Simulation summary

crystal  symmetry  case  functional  remark  result
4H-SiC  P63mc  F on C's site next to vanadium (V, which isn't a vacancy) on Si's site, 4H polytype, charge +3, Cs symmetry  RPBE at r²SCAN's lattice  -  smallest bond length r(F–Si) at the defect centre 1.931 Å
GaF₃(s)  R-3c  etch reaction GaF3(s) + 2 CO(g) → GaF3(CO)2(g)  rev-vdW-DF2//r²SCAN+rVV10  only r2SCAN+rVV10 has a lab check's verdict  overall reaction energy per atom removed 1.43 eV
monoclinic gallium(III) oxide  -  Na(Ga), Ga(oct) site, charge state 0, [defect] = 1 × 10²⁰ cm⁻³  r²SCAN + T-matrix and Boltzmann transport  this method missed its lab check; the longest shear waves are probably too slow; rough, as an atom is too loosely held to be harmonic  mean rate of pure mass-difference scattering of phonons by defects at 1 THz 0.034 ns⁻¹
the reaction NH3* → NH2* + H* on Rh(111) precovered with 1.3 hfac per nm²  -  1.57 nm² cell, hfac: hexafluoroacetylacetonate  harmonic transition-state theory on optB88-vdW//rev-vdW-DF2  the same calculation in rev-vdW-DF2 missed its lab check on clean surfaces' barriers; any barrier to entering the layer is left out  log10 of the reactive uptake coefficient at 300 °C, excluding site blocking by the layer -3.9
single O atom inserted into amorphous Ni₅₀Zr₅₀  -  mean of cells, lowest-energy site at occupancy 0.5, equilibrated with ideal spin-triplet O₂ gas  r2SCAN  not checked against measurements; a site's energy may be too low, if the glass itself settled; a most stable site has a host atom moved to another place, and a lower one may have been missed; a learned potential made the glass  gas pressure at 25 °C as log₁₀(p/bar) -172.8; gas pressure at 100 °C as log₁₀(p/bar) -136.2; gas pressure at 400 °C as log₁₀(p/bar) -71.5
Ga-Zn-O in the amorphous phase (Ga:Zn at. ratio 2:1)  -  O atom (bonded to 3 Ga; 3.75 Å from the defect) at interstitial H (charge +1; as a hydroxyl; nearest metals Zn at 2.3 Å, Ga at 2.4 Å, Zn at 2.8 Å, Ga at 3.0 Å and Ga at 3.1 Å)  HSE06 on r²SCAN geometries  such values missed their lab check; a learned potential made the glass  ¹⁷O QCC (C_Q) 5.90 MHz
bare Mo(110)  -  band of the torsion of CH3 bonded to three Mo (one mode per cell) at the reacting site after the step InMe3 → InMe2* + Me*, 1.1 nm² cell  rev-vdW-DF2  not checked against measurements; the product may have lower forms  IR band intensity per simulation cell (electric field along the surface normal) 0.8 km/mol
aluminum nitride (AlN)  P6₃mc, hexagonal  N interstitial at a threading edge dislocation, Burgers vector 1/3⟨11-20⟩, line along [0001], glide plane (1-100), core structure: 4 ring, one defect per 10.0 Å of line  dielectric-dependent r²SCAN hybrid on r²SCAN geometries  the same calculation in r2SCAN missed its lab check in Si; may include the metastable core's own relaxation  dislocation binding energy of the defect with charge -1, positive if attractive 5.67 eV
the reaction N(CH3)2* → CH3NCH2* + H* on Si-terminated NbSi2(10-12) precovered with 13.7 Si per nm²  -  1.53 nm² cell  optB88-vdW//rev-vdW-DF2  the same calculation in rev-vdW-DF2 missed its lab check on clean surfaces' barriers; the surface itself rearranges; the layer rearranges into a higher form than its reference, and a lower one may exist; the layer has a lower arrangement that the search missed  energy barrier for the surface reaction from the adsorbed initial state 1.16 eV
a stack of α-In2Se3-type Ga2Se3 (fourfold side down), α-In2Se3-type Ga2Se3 (fourfold side down) and α-In2Se3-type Ga2Se3 (fourfold side up) (bottom to top) in AbBcA BaAcB AcBbA stacking  -  sites lettered from the bottom, anions in capitals  optB86b-vdW  not checked against measurements; rough, as the gap is nearly or fully closed; sensitive to the choice of valence shells  interlayer adhesion energy per interface 20.43 meV/Å^2
unpassivated, adsorbate-free Ge(001) surface, 2×1  -  reaction Si3H8(g) → Si3H7* + H* (dissociative adsorption) at neighbouring atoms of two dimers in one row (bare Ge and bare Ge), surface supercell of 2.56 nm²  transition-state theory on r²SCAN+rVV10  this method missed its lab check on barriers  log10 of the reaction rate per free site in s⁻¹ from the gas at 1 Torr and 300 °C 1.5; log10 of the reaction rate per free site in s⁻¹ from the gas at 1 Torr and 400 °C 1.3; log10 of the reaction rate per free site in s⁻¹ from the gas at 1 Torr and 500 °C 1.1; log10(k/s⁻¹) from the adsorbed state at 300 °C 8.3; log10(k/s⁻¹) from the adsorbed state at 400 °C 9.0; log10(k/s⁻¹) from the adsorbed state at 500 °C 9.5
a regular Si-O bond near the interface of amorphous HfO2 on amorphous SiO2  -  1.3 Å into the amorphous SiO2 from interface 1, total charge 0, reaction: among the atoms of Si-O + HCl, a step that breaks Cl-H and forms O-H and Si-Cl  RPBE  one path at one site in one model; a more direct path may be much lower; more than one step, with one saddle converged; not checked against measurements  transition-state energy, ETS, with the bare neutral site and HCl in the gas phase as the energy zero 4.07 eV
non-crystalline In–Ga–Zn oxide with [In]:[Ga]:[Zn] = 1:4:1  -  O atom (bonded to 2 In and 1 Ga; 3.68 Å from the defect) at an O vacancy (charge 0; the missing O was bonded to 3 Ga; nearest metals Ga at 1.4 Å, Ga at 1.7 Å, Ga at 2.0 Å, Ga at 3.3 Å and Ga at 3.7 Å)  r2SCAN  such values missed their lab check; a learned potential made the glass; includes a lasting rearrangement of the glass; the sign means little, as η is near 1  ¹⁷O QCC (C_Q) 3.23 MHz; electric-field-gradient (EFG) asymmetry η 1
lone Re adatom on the dehydroxylated, siloxane-reconstructed α-quartz SiO₂(0001) surface  -  -  r²SCAN+rVV10  -  shortest interatomic distance to O at the top of the lowest hopping barrier 3.52 Å; vertical distance above the clean surface's outermost atom at the saddle of the minimum-barrier hop 3.26 Å; Bader charge in the transition state (TS) of the easiest hop 0.04 e; absolute Hirshfeld spin moment of the adatom at the saddle point of the easiest hop 4.98 μ_B
the aqueous oxidation of the Si-H bond of SiH2(SiH3)-H (a cluster model of silicon) by H2O2 with HF  -  3 further explicit waters, etchant at 1 mol/L, its parts already together, an alternative to the lowest path found, one-step oxidation  ωB97M-V/SMD//B3LYP-D4  this method missed its lab check  ΔG‡(25 °C, largest rise from reactants or any earlier minimum) 141.9 kJ mol⁻¹
SiO₂ film on the Si(111) substrate in model 2  -  Si atom (bonded to 1 O at 1.55 Å and 3 Si at 2.36 to 2.41 Å; 1.5 Å from the defect's centre; 0.7 Å into the Si from the interface) at an O dangling bond (backed by one Si) (charge -1; 0.8 Å into the amorphous SiO2 from the interface) in a stack  HSE06 ΔSCF  atoms' shifts narrowly missed their lab check; one small model of the interface; the frozen core made Si's shifts 12% too large in test molecules  Si 2p binding energy shift with respect to the same atom without the defect -1.49 eV
Ga-Zn-O in the amorphous phase (Ga:Zn at. ratio 5:1)  -  O atom (bonded to 3 Ga; 2.95 Å from the defect) at interstitial H (charge -1; as H on metal; nearest metals Ga at 1.5 Å, Zn at 2.2 Å, Ga at 2.7 Å, Ga at 3.0 Å and Ga at 3.3 Å)  LAK on r²SCAN geometries  such values missed their lab check; a learned potential made the glass; usually not the lowest form at this charge; includes a lasting rearrangement of the glass  ¹⁷O QCC (C_Q) 4.24 MHz
copper segregated at the Mo(110)∥Si-terminated 3C-SiC(111) coincidence interface  -  1 solute per 0.84 nm², 6:5 surface unit cell match, twist angle 19.5°, SiC strain 2.3% and 0.2%  r2SCAN  not checked against measurements; an idealized interface, with no sites tried inside the SiC  E_seg,min (from a bulk Mo substitutional site, negative if bound) -0.48 eV
cubic diamond (carbon)  -  Mo(C), charge 0, spin 1, about Td symmetry, nucleus: Mo with 12 C at 1.86 to 2.59 Å, part of the defect and with the most spin  PBEsol on HSE06 geometries  -  net unpaired spin inside the atomic Voronoi polyhedron 1.372 electrons
2H-MoS₂ (P63/mmc) with 6.25% of the S atoms replaced by F (2.3×10²¹ cm⁻³)  -  bulk, supercell with neutral dopants, fixed undoped r2SCAN+rVV10 lattice, Wyckoff site symmetry m, spin-orbit coupling omitted  r²SCAN on r²SCAN+rVV10 geometries  not checked against measurements; another form is close in energy, and other methods may prefer it; one dopant per cell can't show mixed charge states  number of free carriers per dopant atom in the host bands 0.00
sapphire (aluminum oxide)  -  Niᵢ, charge +3, spin 1/2, about Ci symmetry, nucleus: O with 1 Ni at 1.85 Å and 4 Al at 1.91 to 2.17 Å, 1.85 Å from the atom with the most spin, mean of 2 alike  HSE06  -  isotropic hyperfine interaction with the oxygen-17 nucleus -10.8 MHz; ¹⁷O dipolar hyperfine coupling T (A∥ = a_iso + 2T) -0.99 MHz; ¹⁷O quadrupole coupling constant -4.69 MHz; EFG asymmetry (Vxx − Vyy)/Vzz 0.58; net unpaired spin inside the atomic Voronoi polyhedron -0.005 electrons; PAW-sphere s spin population of the atom 0.001 electrons
an O vacancy near the interface of Al2SiO5 on GaN(0001)  -  3.7 Å into the amorphous Al2SiO5 from interface 2, the N face, (000-1), of GaN against Al2SiO5, at a site bonded to 1 Al + 1 Si, Fermi level at the VBM of GaN, against O2 molecules  HISS  one site in one model; includes a wider rearrangement of the stack; not converged with the cell's size; a lower structure may be missing; not checked against measurements  formation energy (q = +2) -1.91 eV
SiO2 on 4H-SiC(1-100)  -  Si atom (bonded to 4 C at 1.88 to 1.91 Å; 3.7 Å from the defect's centre; 1.9 Å into the 4H-SiC from the interface) at interstitial H (charge -1; 5.5 Å into the 4H-SiC from the interface) in a stack  r²SCAN ΔSCF on HSE06 geometries  atoms' shifts narrowly missed their lab check; one small model of the interface; the frozen core made Si's shifts 12% too large in test molecules  Si 2p binding energy minus its average over interior sites of the 4H-SiC without the defect -0.18 eV
otherwise H-terminated Si(001)-(2×1)  -  reaction GeH3Cl(g) → GeH3* + Cl* (dissociative adsorption) at neighbouring atoms of two dimers in one row (bare Si and bare Si), surface supercell of 2.36 nm²  transition-state theory on r²SCAN+rVV10  this method missed its lab check on barriers  log10 of the reaction rate per free site in s⁻¹ from the gas at 1 Torr and 400 °C 3.4; log10 of the reaction rate per free site in s⁻¹ from the gas at 1 Torr and 600 °C 3.1; log10 of the reaction rate per free site in s⁻¹ from the gas at 1 Torr and 800 °C 3.0; log10 of the reaction rate per free site in s⁻¹ from the gas at 1 Torr and 1000 °C 2.9; log10(k/s⁻¹) from the adsorbed state at 400 °C 11.4; log10(k/s⁻¹) from the adsorbed state at 600 °C 11.6
Al1 N1 Ti2  P6₃/mmc, hexagonal  Ir diffusion via vacancies, substituting for Al, as a complex with a vacant Al site  r2SCAN  -  Bader charge on Ir in the most stable configuration -2.99 e; magnetic moment of Ir in the lowest-energy state 0.03 μ_B; ground-state relaxation volume -2.9 Å^3; d_min(Ir-Ti) in the lowest-energy configuration 2.77 Å; d_min(Ir-Al) in the lowest-energy configuration 2.82 Å
a regular Si atom (as a self-trapping site) near the interface of SiO2 on Si3N4  -  5.4 Å into the amorphous Si3N4 from interface 1, at a site bonded to 4 N  HSE06  one site in one model  total spin moment in charge state 0 0.00 μ_B
Si-C bond oxidation of Si(OH)₂F-CH₂SiH₃ (cluster model for SiC or SiCO) by aqueous H₂SO₅  -  3 extra explicit H2O, preassociated etchant at 1 mol/L, multistep oxidation  ωB97M-V/C-PCM//B3LYP-D4  this method missed its lab check; the change with temperature is unreliable; probably too high, as this functional overestimates saddles with a long O-O bond  base-10 logarithm of the per-bond Eyring rate in s⁻¹ at 80 °C and a pre-associated etchant concentration of 1 mol L⁻¹ -10.7; base-10 logarithm of the per-bond Eyring rate in s⁻¹ at 130 °C and a pre-associated etchant concentration of 1 mol L⁻¹ -9.2
In-Zn-O in the amorphous phase (In:Zn at. ratio 1:2)  -  O atom (bonded to 1 In and 3 Zn at 1.96 to 2.21 Å), non-defective cell, melt-quench realization 5  r²SCAN with semicore states  such values missed their lab check; a learned potential made the glass  ¹⁷O QCC (C_Q) -1.87 MHz
wurtzite gallium(III) nitride  P6₃mc, hexagonal  As(N)–As(N) complex, net magnetization 0 μB (q = +2), 1 μB (q = +1)  HISS  such values missed their lab check  photon energy of vertical emission on electron capture at charge +2, if radiative 1.52 eV; vertical absorption energy for exciting an electron from the defect at charge +1 to the conduction band 3.59 eV; vertical luminescence energy for valence-band hole capture, initial defect charge +1 0.47 eV; E_abs for hole photoemission to the valence band from q = +2 (vertical) 2.53 eV
short-circuited HfN(110)/Hf₀.₅Zr₀.₅O₂(001)/HfN(110) capacitor with a ferroelectric Pca2_1 film  -  8 cation planes thick, ordered alloy, rock-salt HfN strained to fit the film, abrupt single-domain model, polarization counted from cubic fluorite, at the interface that the polarization points away from  r²SCAN+rVV10  not checked against measurements; the electrode is strained by up to 5.1%; the film reconstructed here  number of contacts per unit area between film Zr and electrode Hf atoms 11.4 per nm²; closest Zr(film)···Hf(electrode) contact 3.08 Å; mean separation of film Zr and electrode Hf atoms in contact across the interface 3.38 Å; area-normalized count of contacts between Hf in the film and Hf in the electrode 7.6 per nm²; shortest interatomic distance between hafnium in the film and hafnium in the electrode 3.10 Å; mean separation of contacting Hf atoms, one in the film and one in the electrode 3.70 Å
HfZrO4  Pc  C on O's site next to W on Hf's site, polar orthorhombic phase, Hf and Zr in alternate (001) planes, charge -1, spin 1/2, on the O site with 1 Hf and 2 Zr at a mean 2.11 Å, about C1 symmetry, nucleus: O with 1 W at 2.02 Å, 1 Zr at 2.15 Å and 1 Hf at 2.16 Å, 2.02 Å from the atom with the most spin  DD-PBE0 on HSE06 geometries  -  isotropic hyperfine interaction with the oxygen-17 nucleus 1.07 MHz; ¹⁷O dipolar hyperfine coupling T (A∥ = a_iso + 2T) -5.01 MHz; ¹⁷O quadrupole coupling constant 2.52 MHz; net unpaired spin inside the atomic Voronoi polyhedron 0.049 electrons
Li/Ti co-doped rocksalt GaN with 12.5% Li and 25% Ti on the cation sites  -  cell and ions relaxed to zero stress, single Ga₃₀Ti₁₂Li₆N₄₈ SQS cell  r²SCAN+rVV10  this method missed its lab check  energy above the wurtzite phase 355.4 meV per formula unit